Simulation summary

compound & case & functional & remark & E$_a$(from adsorbed state, 400 °C) in the Arrhenius rate law [eV] & log10 of the forward prefactor in s⁻¹ at 400 °C, with the adsorbed state as the initial state & log10 of the first-order rate constant for reaction of the adsorbed species, in s⁻¹, at 400 °C & log10 of the reverse rate constant in s⁻¹ at 400 °C & log10 of the reaction probability per surface collision at 400 °C \\
\hline
clean Cu(111) & reaction [C4H9S]* + TiI4 → I* + [C4H9S]TiI3 at a full inhibitor layer of butanethiol (bound by BuSH → C4H9S* + ½ H2; 6.1 per nm²), less one molecule per cell,, lateral cell area 1.48 nm², under 10 Pa of gas & transition-state theory on r2SCAN+rVV10 & not checked against measurements; from a constrained structure, not a true saddle; the top may be a constrained point on the way into the layer; with estimated vibrations & 1.55 & 13.1 & 1.5 & 1.9 & -9.9 \\